DFT results

We ran SevenNet-l3i5 (machine-learned potential) on Hg2Cd2Se3Te (space group Pm) and found that its atomic volume is 31.9 Å³ per atom.